First-principles data

formula, system, functional, remark, initial-state ΔBE(O 1s) vs. the O mean in the defect-free film [eV], initial-state ΔBE(O 1s) vs. the same atom without the defect [eV]
amorphous InGaZnO4, "O atom (bonded to 2 Ga and 1 Zn; 3.70 Å from the defect) at an O vacancy holding one H (charge +1; as H on metal; the missing O was bonded to 2 Ga and 2 Zn; nearest metals Zn at 1.7 Å, Ga at 1.7 Å, Ga at 2.3 Å, Zn at 2.6 Å and Zn at 3.6 Å)", DFT (r2SCAN), "not checked against measurements; a learned potential made the glass; without the cell's charged background, about 0.2 eV higher per unit of positive charge; with the core hole its sign may differ", 0.42, 0.06
a-InGaZnO (In:Ga:Zn = 10:1:1), "O atom (bonded to 4 In; 3.29 Å from the defect) at an O vacancy holding two H (charge +2; as one H on metal and a hydroxyl; the missing O was bonded to 3 In; nearest metals In at 1.8 Å, In at 2.3 Å, In at 2.3 Å, In at 3.2 Å and In at 3.6 Å)", DFT (r2SCAN), "not checked against measurements; a learned potential made the glass; without the cell's charged background, about 0.2 eV higher per unit of positive charge; with the core hole its sign may differ", 0.22, 0.19
a-InGaZnO (In:Ga:Zn = 4:2:3), "O atom (bonded to 3 Ga and 1 Zn; 3.95 Å from the defect) at interstitial H (charge +1; as a hydroxyl; nearest metals Zn at 2.5 Å, In at 2.6 Å, In at 2.9 Å, In at 3.1 Å and Ga at 3.2 Å)", DFT (r2SCAN), "not checked against measurements; a learned potential made the glass; without the cell's charged background, about 0.2 eV higher per unit of positive charge; with the core hole its sign may differ", 0.21, -0.02
a-InGaZnO (In:Ga:Zn = 1:1:2), "O atom (bonded to 2 In, 1 Ga and 1 Zn; 2.83 Å from the defect) at an O vacancy (charge 0; the missing O was bonded to 1 In, 1 Ga and 1 Zn; nearest metals Ga at 1.4 Å, In at 1.8 Å, Zn at 2.4 Å, Zn at 3.2 Å and Zn at 3.3 Å)", DFT (r2SCAN), not checked against measurements; a learned potential made the glass; with the core hole its sign may differ, 0.16, -0.10